* Si migration along a Σ3 [1-10](112) symmetric tilt boundary of bcc-Mo: PBEsol (remark: the same calculation in r2SCAN missed its lab check) energy of the substitutional Si above the most stable state of Si there 0.00 eV, energy of the pair of substitutional Si and a vacancy on Mo sites above the most stable state of Si there 2.52 eV, energy of the Si interstitial or interstitialcy above the most stable state of Si there 3.68 eV
* silicon diffusion along the [-111]-tilt Σ13 (431) symmetric grain boundary in bcc W: PBEsol (remark: the same calculation in r2SCAN missed its lab check) energy of the substitutional Si above the most stable state of Si there 0.00 eV, energy of the pair of substitutional Si and a vacancy on W sites above the most stable state of Si there 1.68 eV, energy of the Si interstitial or interstitialcy above the most stable state of Si there 0.76 eV